Computed values

| compound | space group | case | method | remark | substitution energy [eV] |
|---|---|---|---|---|---|
| RbKTiCl6 | F-43m | Sn substituting for Ti, 1 in 4 | PBEsol | - | 2.9 |
| fcc palladium | - | substitutional cadmium (CdPd), substitution level 1/27 | SevenNet-0 (machine-learned potential) | - | -0.8 |
| 1T-titanium disulphide | - | tantalum dopant on a titanium site (TaTi), substitution level 1/9 | PBE+D3(BJ) | - | 0.6 |
| MoSi₅C₆ | Cm | phosphorus dopant on a carbon site (PC) (site 6 of 6), substitution level 1/18 | r2SCAN | - | -0.3 |
| Hf₃TaC₄ | R3̄m | boron dopant on a carbon site (BC) (next to 6 Hf), substitution level 1/16 | optB86b-vdW | doubtful: it includes the strain energy of another functional's geometry | 1.3 |
| B₂NP | R3m | carbon dopant on a phosphorus site (CP), substitution level 1/7 | PBE | doubtful: it includes the strain energy of another functional's geometry | -0.7 |
| Ga5AlN3P3 | P3m1 | O substituting for N (next to 4 Ga), 1 in 12 | WC | doubtful: it includes the strain energy of another functional's geometry | -1.8 |
| Ga₄PbSi | R3m | cadmium dopant on a lead site (CdPb), substitution level 1/4 | AM05 | doubtful: it includes the strain energy of another functional's geometry | -0.1 |
| Hf5GaSn3 | P63/mcm | Ti substituting for Hf (8-fold site), 1 in 20 | LDA | doubtful: it includes the strain energy of another functional's geometry | 0.1 |
| ordered MgS₀.₅Se₀.₅ | R3m | antimony dopant on a magnesium site (SbMg) (next to 3 S and 1 Se), substitution level 1/14 | PBEsol | - | 3.8 |
| ScSi₂NbO₈ | I4̄m2 | gallium dopant on a silicon site (GaSi) (site 2 of 2), substitution level 1/6 | optB88-vdW | doubtful: it includes the strain energy of another functional's geometry | 5.3 |
| Ag₅Pb₂O₆ | P3̄1m | sodium dopant on a silver site (NaAg) (3-fold site), substitution level 1/10 | PBE | doubtful: it includes the strain energy of another functional's geometry | -2.4 |
| ordered Hg₀.₅Mg₀.₅Se | P6₃mc | bromine dopant on a selenium site (BrSe) (next to 1 Hg and 3 Mg), substitution level 1/16 | r2SCAN | - | 0.4 |
| MgGaAlO4 | Imma | Zn substituting for Mg, 1 in 4 | PBE | doubtful: it includes the strain energy of another functional's geometry | 2.3 |
| ε-Fe2N-type tungsten hemicarbide | - | boron dopant on a carbon site (BC) (site 1 of 2), substitution level 1/9 | PBE | - | 0.0 |
| WSiC₂ | P6₃mc | gallium dopant on a silicon site (GaSi), substitution level 1/8 | PET-OMAD-S (machine-learned potential) | - | 1.3 |
| alpha-trimagnesium diantimonide | - | indium dopant on a magnesium site (InMg) (7-fold site), substitution level 1/18 | PBE+D3 | doubtful: it includes the strain energy of another functional's geometry | 0.8 |
| Ge6Si | P1 | Al substituting for Ge (site 1 of 12), 1 in 24 | LDA | doubtful | 0.4 |
| In₂PO₅ | P1̄ | fluorine dopant on an oxygen site (FO) (site 3 of 5), substitution level 1/20 | PBE | - | 0.8 |
| WMoS3Se | Cm | Fe substituting for Mo (next to 5 S and 1 Se), 1 in 4 | r2SCAN+D3(BJ) | - | 3.1 |
| ordered Mg₀.₅Zn₀.₅O | P4̄m2 | tin dopant on a zinc site (SnZn), substitution level 1/8 | r2SCAN+D3(BJ) | - | 2.2 |
| Mo2STe3 | P3m1 | Sb substituting for Te (site 2 of 3), 1 in 12 | vdW-DF2 | doubtful: it includes the strain energy of another functional's geometry | 1.2 |
| MoZn₇ | Fm3̄m | aluminum dopant on a zinc site (AlZn) (next to 12 Zn), substitution level 1/28 | PBE | doubtful: it includes the strain energy of another functional's geometry | 0.1 |
| HfWN₂ | P6̄m2 | carbon dopant on a nitrogen site (CN), substitution level 1/18 | PBE | - | 0.4 |
| ordered Hf₀.₂Zr₀.₈O₂ | I4/m | vanadium dopant on a hafnium site, substitution level 1/4 | WC | doubtful: it includes the strain energy of another functional's geometry | 5.0 |
| Si₄GeC₃ | P4̄3m | phosphorus dopant on a germanium site (PGe), substitution level 1/4 | PBEsol | doubtful: it includes the strain energy of another functional's geometry | -2.5 |
| YScTa₂O₈ | P2 | nitrogen dopant on an oxygen site (NO) (next to 1 Ta), substitution level 1/16 | SevenNet-0 (machine-learned potential) | - | 5.1 |
| In5AlAs2Sb4 | P3m1 | S substituting for Sb (site 3 of 4), 1 in 16 | PBE | - | -0.4 |
| Li₃Zr₂Ir₃B | R3m | sulfur dopant on a boron site (SB), substitution level 1/4 | PET-MAD-S 1.6 (machine-learned potential) | - | 0.1 |
| Ti₃Se₄Te₂ | P3̄m1 | antimony dopant on a tellurium site (SbTe), substitution level 1/8 | MACE-MPA-0 (machine-learned potential) | doubtful: it includes the strain energy of another functional's geometry | 0.9 |
| ordered Ge₁.₅Si₁.₅N₄ | P6̄ | oxygen dopant on a nitrogen site (ON) (next to 2 Ge and 1 Si), substitution level 1/16 | r2SCAN | doubtful: it includes the strain energy of another functional's geometry | 0.2 |
| HfSnS₄ | P3m1 | indium dopant on a hafnium site (InHf), substitution level 1/4 | rev-vdW-DF2 | - | 4.7 |